TiVTc2 (space group #225) by DFT (r2SCAN) -> density 8.66 g/cm³, energy above competing phases 6 meV/atom, cohesive energy 5.97 eV/atom, states at Fermi level 0.71 per eV per atom
Lu2ScGa3O9 (space group P63cm), temperature: 300 by Boltzmann equation in r²SCAN -> mean lattice thermal conductivity in r2SCAN at 300 K 12.3 W/(m K), lattice thermal conductivity in its worst direction at 300 K by the Boltzmann equation in r2SCAN 11.32 W/(m K), ratio of the best direction's lattice thermal conductivity to the worst's at 300 K by the Boltzmann equation in r2SCAN 1.26, mean width of the phonons, as a share of their frequency, at 300 K by the Boltzmann equation in r2SCAN 1.78 %, share of the lattice thermal conductivity that is tunnelling between modes at 300 K by the Boltzmann equation in r2SCAN 4.20 %
Sn(NH3)IF (space group #1) by hybrid DFT (HSE06) -> calculated least direct gap 3.89 eV
alpha-vanadyl sulfate, temperature: 300 by Boltzmann equation in r²SCAN+U -> mean width of the phonons, as a share of their frequency, in r2SCAN+U at 300 K 1.4 %, share of the lattice thermal conductivity that is tunnelling between modes at 300 K by the Boltzmann equation in r2SCAN+U 2.99 %